The band of the Si-N stretch of N bonded to two C and Si (mixed with the N-C stretch of CH3 bonded to N; one mode per cell) at the reacting site after the step Hf(NEtMe)4 → Hf(NEtMe)3* + NEtMe* on bare Si(100), with buckled dimers (p(2×2)) (1.2 nm² cell) was studied in DFT-PBEsol (remark: the product may have lower forms), where its ω_harm equals 657 cm⁻¹.
Within finite-field PBEsol, those unreacted O-H bonds that were held in place (4 per cell) around the step O-HfI3* + H2S → O-HfI2(SH)* + HI (earlier: HfI4 binds at O-H and loses I as HI) on low-cristobalite SiO2(101) (single-silanol coverage: 4.9 nm⁻²) (1.6 nm² surface cell) (remark: not checked against measurements; the product may have lower forms; each bond is taken as a local mode) is found to have a total integrated IR intensity of their stretching bands after the step (out-of-plane polarization) of 242 km/mol.
Within PBEsol ΔSCF on r2SCAN+rVV10 geometries, a Ta atom (in C10H30N5Ta; bonded to 5 N, and to O of the surface) of reacted Ta(NMe2)5 (split into C8H24N4Ta (on Hf and O) and C2H6N (on Hf)) on clean monoclinic HfO2(001) slab (surface coverage 0.95 nm⁻²) (remark: not checked against measurements; the surface is metastable, as it has a lower form; includes a rearrangement of the slab; other products may be lower; less sure for a transition metal in a compound) is found to have a core-level Ta 4f7/2 binding-energy shift relative to Ta bonded to 5 N in gaseous Ta(NMe2)5 of 1.30 eV.